Computed values

Calculations on SnGe3C4 [#8] with hybrid DFT (HSE06) (remark: doubtful: it includes the strain energy of another functional's geometry) yield an energy of mixing from GeC and SnC in the Cmmm structure of 32.73 meV/atom.